DFT results

We ran PBE0-D3(BJ)/SMD//B3LYP-D4 with no outer waters on the electrode reaction [PtCl2(OH)3(H2O)]⁻ + 2 H⁺ + 2 e⁻ = [PtCl2(OH)(H2O)]⁻ + 2 H2O in water (remark: the same calculation in ωB97M-V/SMD missed its lab check; the method's mean absolute error on like measurements is 0.38 V) and found that its E⁰ vs. standard hydrogen electrode is 1.13 V.

When the reactant complex of the gas-phase abstraction Co(tmeda)Cl2 + H → Co(tmeda)Cl + HCl (triplet; tmeda: tetramethylethylenediamine) is calculated with ωB97X-D3(BJ), the entropy change from the isolated reactants at 298 K and 1 bar is -115.8 J/(mol K), the d(Co–H) of the additional bond between the reactants is 1.45 angstrom, the Mayer bond order of the extra cobalt–hydrogen bond connecting the two reactant fragments is 0.80, the total Hirshfeld charge of the reactant 1 fragment is 0.01 e and the integrated spin density on the atoms of reactant 1 is 2.17.

When the gas-phase dissociation CF3OCF=CF2 → CF2CFO + CF3 (parent molecule: perfluoro(methyl vinyl ether)) is calculated with CCSD(T)//ωB97X-D3(BJ) (remark: not checked against measurements), the energy required to break the bond at T = 0 K is 2.47 eV.

We ran r2SCAN+rVV10 on rescaled rev-vdW-DF2 geometries on Al in place of one Si atom in the top plane of the Si/Ti-terminated C54-TiSi2(131) surface (c > b > a cell setting) (remark: the same calculation in rev-vdW-DF2 missed its lab check on pure metals) and found that its E_f(Al_Si) with respect to solid Al and Si is 0.32 eV and its ΔE_seg (this site minus the equivalent site at 4.6 Å depth) is -0.08 eV.

When a vacancy of In next to a vacancy of P in zinc-blende InP (space group F-43m) (charge +1, spin 1/2, about Cs symmetry, nucleus: P with 4 In at 2.55 to 2.57 Å, 4.07 Å from the atom with the most spin) is calculated with HSE (remark: the isotropic part lacks core polarization), the isotropic ³¹P hyperfine coupling constant is 27.1 MHz and the ³¹P anisotropic hyperfine coupling constant b (A∥ = a + 2b) is 15.2 MHz.

When a C atom (bonded to 3 H and Si; one of 3 alike) of intact adsorbed SiMe3(NMe2) on adsorbate-free Rh(111) (at a coverage of 1.01/nm²) is calculated with RPBE ΔSCF on r2SCAN+rVV10 geometries (remark: not checked against measurements), the C 1s binding energy plus the adsorbate-free surface's work function, minus the 1s binding energy of C bonded to 3 H and one Si in gas-phase Me3SiNMe2 is -0.71 eV.

When LiCa2Ge3 (space group No. 58) (structure optimized with r2SCAN, axes chosen so that b > a > c) is calculated with HSE, the ballistic-limit conductance per cross-sectional area, current crossing the (111) plane is 0.269 ×10¹⁵ S/m².

When the aqueous equilibrium [FeF3(H2O)2]⁻ + F⁻ ⇌ [FeF4]²⁻ + 2 H2O is calculated with PBE0-D3(BJ)/SMD//B3LYP-D4 with no outer waters (remark: the same calculation in ωB97M-V/SMD missed its lab check; the method's mean absolute error on like measurements is 8.8 log units), the log10 of the association constant at 25 °C is 9.7.

When an O atom (bonded to 3 In; 3.12 Å from the defect) at an O vacancy holding one H (charge +1; as H on metal; the missing O was bonded to 3 In and 1 Zn; nearest metals Zn at 2.0 Å, In at 2.2 Å, In at 2.5 Å, In at 2.5 Å and In at 3.6 Å) in a-InGaZnO (In:Ga:Zn = 3:1:2) is calculated with LAK on r2SCAN geometries (remark: such values missed their lab check; a learned potential made the glass), the ¹⁷O C_Q is 5.03 MHz.

We ran r²SCAN on Ti-doped monoclinic ZrO2 (P21/c) with 12.5% of cation sites substituted (relaxed lattice parameters and positions (zero stress), one Zr28Ti4O64 SQS, no configurational averaging) (remark: not checked against measurements) and found that its pseudocubic short-axis length is 5.112 angstrom, its intermediate pseudocubic lattice parameter is 5.184 angstrom and its long-axis lattice parameter of the pseudocubic cell is 5.309 angstrom.

We ran GGA-PBEsol on Ge-doped Pbcn HfO2 (18.8 cat.% Ge) (relaxed lattice parameters and positions (zero stress), one Hf26Ge6O64 SQS, no configurational averaging) (remark: not checked against measurements) and found that its pseudocubic short-axis length is 4.839 angstrom, its intermediate pseudocubic lattice parameter is 5.103 angstrom and its long-axis lattice parameter of the pseudocubic cell is 5.593 angstrom.

When F⁻ production by DEA to gas-phase SiF(NH2) with Si(NH2) as the neutral fragment is calculated with r2SCAN-D4//ωB97X-D3(BJ) (remark: not checked against measurements), the thermodynamic threshold (T = 0 K) is 2.93 eV.

We ran rev-vdW-DF2 on the reaction AlH(CH3)2F* → AlH(CH3)F* + CH3* on Al-terminated RuAl(100) (remark: an earlier saddle may be higher) and found that its Al–C distance in the transition state, breaking bond is 3.79 angstrom, its magnitude of the TS imaginary frequency with the slab atoms held fixed is 184 cm^-1, its net Bader charge on the adsorbate in the activated complex is -1.24 e and its ZPE correction to the forward barrier is -0.02 eV.

We ran r2SCAN + T-matrix and Boltzmann transport on Y on C's site in 3C-SiC (space group F-43m) (charge +3, Y relaxed off the site, no free-carrier scattering, 1e20 defects/cm³) (remark: this method missed its lab check on dopants that give free carriers) and found that its average phonon-defect scattering rate at 2 THz due to the mass difference only is 0.59 ns⁻¹, its average phonon-defect scattering rate at 3 THz due to the mass difference only is 4.2 ns⁻¹, its average phonon-defect scattering rate at 4 THz due to the mass difference only is 23 ns⁻¹, its average phonon-defect scattering rate at 6 THz due to the mass difference only is 330 ns⁻¹, its average phonon-defect scattering rate at 8 THz due to the mass difference only is 100 ns⁻¹ and its average phonon-defect scattering rate at 12 THz due to the mass difference only is 66 ns⁻¹.

We ran HSE06-D3(BJ)//r2SCAN+rVV10 on the etch step HCl(g) → Cl (on 1 In) + H (on 1 O) (HCl splitting its H-Cl bond, starting over In and O) on hydroxylated bixbyite In2O3(111), with 3.4 bridging OH per nm² (periodic slab with a lateral area of 1.78 nm²) (remark: not checked against measurements) and found that its reaction energy from separated reactants to product is -2.03 eV.

When an unsupported (010) nanosheet comprising 12 cationic layers of orthorhombic Pca21-HfO2 (polar axis ∥ c, adsorbate-free) is calculated with r2SCAN+rVV10 (remark: not checked against measurements), the mean cation Bader charge Q_B in cation layer 1 from the surface, averaged over the upper and lower faces is 2.57 e, the mean cation Bader charge Q_B in cation layer 2 from the surface, averaged over the upper and lower faces is 2.65 e, the mean cation Bader charge Q_B in cation layer 3 from the surface, averaged over the upper and lower faces is 2.66 e, the mean cation Bader charge Q_B in cation layer 4 from the surface, averaged over the upper and lower faces is 2.66 e, the mean cation Bader charge Q_B in cation layer 5 from the surface, averaged over the upper and lower faces is 2.66 e and the mean cation Bader charge Q_B in cation layer 6 from the surface, averaged over the upper and lower faces is 2.66 e.

We ran ωB97M-V/SMD//B3LYP-D4 on the third transition state in the aqueous cleavage of the Ge-Ge bond of GeH2(GeH3)-GeH3 (a cluster model of germanium) by HF2⁻ with NH4⁺ (3 further explicit waters, etchant at 1 mol/L, its parts already together, direct path with no adduct; at this point: H transfer) and found that its IAO atomic charge at the Ge centre is 0.76 e and its leaving-germanium IAO charge is -0.22 e.

When MoOCl4 adsorbed on hydroxylated m-ZrO2(-111), 4.5 bridging OH nm⁻² (undissociated, 0.75 molecules/nm²) is calculated with r2SCAN+rVV10 (remark: not checked against measurements; a bond of the surface opens), the binding energy to the surface (negative if bound) is -2.44 eV.

When gaseous GeCl4(PMe3)⁻ (doublet, anion of: tetrachloro(trimethylphosphine)germanium) is calculated with ωB97X-D3(BJ), the highest Hirshfeld-partitioned spin population at a single Cl center is 0.15 and the Hirshfeld ρ_spin(PMe3) is 0.15.

When the elementary step C2* → 2C* on CoSi(100) terminated by both Co and Si is calculated with RPBE//rev-vdW-DF2 (remark: not checked against measurements; the surface itself rearranges), the ΔE of reaction with adsorbates at infinite separation is 1.65 eV.

We ran r2SCAN+rVV10 on adsorbed Al cluster of size n = 3 on an isolated MoS2 monolayer with a 1/16 fraction of S vacancies in its top S plane (most favorable lying-down configuration) (remark: the flat form isn't level) and found that its minimum intra-cluster Al-Al bond length is 2.63 angstrom, its min. distance to a surface sulfur atom is 2.43 angstrom, its Bader charge transfer from the cluster to the support (positive when the cluster loses electrons) is 2.52 e, its total Hirshfeld spin moment of the cluster is 0.6 μB and its cluster adhesion energy referenced to the unrelaxed gas-phase cluster in its supported shape (positive means bound) is 5.17 eV.

When L12 Pt3Ag (space group No. 221) (structure optimized with r2SCAN) is calculated with PBEsol + Boltzmann transport with a constant mean free path (remark: the same calculation in r2SCAN missed its lab check), the 1/(e·abs(mean R_H)) at 295 K is 9.31 ×10²² cm⁻³ and the Hall mobility per nanometre of carrier mean free path (T = 295 K) is 0.979 cm²/Vs.

We ran PBEsol on HSE06 geometries on the point defect V_O in A-La2O3 (charge -1, spin 1/2, on the O site with 6 La at a mean 2.73 Å, about C3v symmetry, nucleus: La with 6 O at 2.37 to 2.85 Å, 3.72 Å from the atom with the most spin, mean of 3 alike) (remark: hardly checked against measurements for such a metal; this charge is never the stable one; the defect's images may have set the spin's place; the orbital term is left out, and may be large; the isotropic part lacks core polarization) and found that its isotropic hyperfine constant a_iso of ¹³⁹La is 15.4 MHz and its lanthanum-139 axial hyperfine parameter b (with A∥ = a + 2b) is 5.58 MHz.

When one impact of a neutral 15 eV Ar atom on NH2/NH-terminated amorphous Si3N4 after structural rearrangement (incident along the normal, on a line that passes 1.12 Å from N 4.2 Å below the top and 0.41 Å from Si 5.2 Å below the top, slab at 0 K, at the moment of the greatest force on the projectile) is calculated with RPBE on r2SCAN geometries (remark: not checked against measurements; one trajectory, not a mean; a learned potential made the glass), the potential energy U, with U = 0 for the slab at rest and the projectile infinitely far away is 6.22 eV.